| Formula | Symmetry | System | Functional | Remark | Result |
|---|---|---|---|---|---|
| the reaction Si(CH3)2(OC(CH3)(CHC(CH3)(O)))* → acac* + Si(CH3)2* on Ni(111) | - | acac: acetylacetonate | r²SCAN+rVV10//rev-vdW-DF2 | the same calculation in rev-vdW-DF2 missed its lab check | barrier height from the adsorbed reactant to the transition state 0.55 eV |
| *Al(N(CH3)2)3Cl → *Al(N(CH3)2)3 + *Cl on IrAl(110) (Al/Ir termination) | - | - | rev-vdW-DF2 | this method missed its lab check | barrier height from the adsorbed reactant to the transition state 1.10 eV |
| initially clean buckled-dimer Si(100)-p(2×2) with 13.5 F atoms added per nm² | - | one impact of a neutral 25 eV Ar atom, incident along the normal, on a line that passes 0.72 Å from F 1.0 Å above the top and 1.81 Å from Si 0.2 Å below the top, slab at 0 K, at the moment of the greatest force on the projectile | r²SCAN+rVV10 on r²SCAN geometries | not checked against measurements; one trajectory, not a mean | potential energy with respect to the substrate at rest and the projectile at infinite separation 8.59 eV |
| Al2O3 | R-3c | corundum-type structure, in uniaxial strain normal to (0001), lateral lattice held | HSE06 on r²SCAN geometries | not checked against measurements; in r2SCAN an instability sets in before the peak | ideal uniaxial strength at zero transverse strain (estimated at the strain where the r2SCAN stress peaks) 62.6 GPa |
| the reaction HCO* → CH* + O* on Al/Sc-terminated Al3Sc(111) | - | - | optB88-vdW//rev-vdW-DF2 | not checked against measurements | reaction energy with each species adsorbed separately -1.98 eV |
| gallium(III) arsenide | - | substitutional ruthenium impurity at the gallium site (Ru_Ga), spin magnetic moments of 0 and 1 μB in charge states +1 and 0, respectively | DD-r²SCAN | such barriers missed their lab check, and real ones can be far lower | electron capture barrier from Marcus theory (initial charge state +1) 0.50 eV; hole capture barrier Eb (classical, CCD, initial charge state q = 0) 0.48 eV; ΔEb for h⁺ capture (Marcus), initial charge state 0 0.36 eV |
| interstitial H near the Si3N4/Si(001) interface | - | depth 2.1 Å in Si (interface 1), bonded to 1 Si in charge state +1 and to 1 Si in charge state -1 | HISS | one site in one model; shallow levels aren't counted; its depth differs with its charge | most stable defect charge state with the Fermi energy at the top of the silicon valence band 1 e; defect charge state with the Fermi level at the Si conduction band edge 0.00 e |
| tantalum hemicarbide | P-3m1 | substitutional cobalt impurity at the tantalum site (Co_Ta) | r2SCAN | not checked against measurements | dissolution energy of Co with elemental bulk Co and Ta as reference states 2.89 eV |
| gas-phase dissociative attachment (e + HfCl3(NCO) → NCO⁻ + HfCl3) | - | - | B2GP-PLYP-D3(BJ)//ωB97X-D3(BJ) | not checked against measurements | thermodynamic threshold energy at 0 K 2.03 eV |
| initially bare Pd(111), after adsorbing 5.1 H per nm² | - | removal of one surface atom as Pd(g), 0.79 nm² cell | rev-vdW-DF2//r²SCAN+rVV10 | not checked against measurements; an upper bound; its electronic state is in doubt; r2SCAN+rVV10's magnetism here may be an artefact | energy required for removal at the least strongly held site found, any ligands being taken from the surface 5.02 eV |
| oxygen vacancy (V_O) close to the interface between amorphous Al2O3 and amorphous In3GaZn2O8 | - | layer: amorphous In3GaZn2O8, distance from interface 2: 0.6 Å, bonded atoms: 1 Al + 1 Ga + 1 In, Fermi level: VBM of a-In3GaZn2O8, reference: O2 molecules | HSE06 | one site in one model; not checked against measurements | defect formation energy in charge state +1 2.59 eV; defect formation energy in charge state 0 4.88 eV |
| amorphous ternary oxide containing indium and gallium in a mole ratio of 2 to 1 | - | O atom (bonded to 2 In and 1 Ga; 2.80 Å from the defect) at interstitial H (charge -1; as a hydroxyl; nearest metals Ga at 2.4 Å, In at 2.4 Å, Ga at 2.4 Å, In at 2.7 Å and Ga at 2.7 Å) | r2SCAN | not checked against measurements; a learned potential made the glass; the structure isn't a minimum in HSE06; metals trap two of the electrons, and in HSE06 such forms are almost never as stable as charge +1; without the cell's charged background, about 0.2 eV higher per unit of positive charge; with the core hole its sign may differ | O 1s BE shift (initial state only) vs. mean O BE of the defect-free film -0.53 eV; ΔEB(O 1s, initial state) with respect to the same site in the defect-free cell -0.29 eV |